| formula | space group | functional | remark | N(E) within ~0.2 eV of E_F [states/eV per atom] |
|---|---|---|---|---|
| Nb2C | Pnnm | HSE | - | 0.273 |
| osmium sulfide Os2S5 | C2/m | DFT-LDA | doubtful | 0.388 |
| La2PtCuZn4 | Amm2 | r²SCAN | - | 0.415 |
| SrAgZnGe2 | I-4m2 | optPBE-vdW | - | 0.240 |